Compound & Space group & Case & Functional & Remark & Surface energy σ [J m-2] \\
\hline
La$_3$Ni$_2$Cu$_9$ & Immm & (011) facet, ISPIN = 1 & r2SCAN & perhaps lowered by a distortion & 1.15 \\
CaPt$_2$Al$_2$ & I4/mmm & (104) facet & r2SCAN & - & 1.25 \\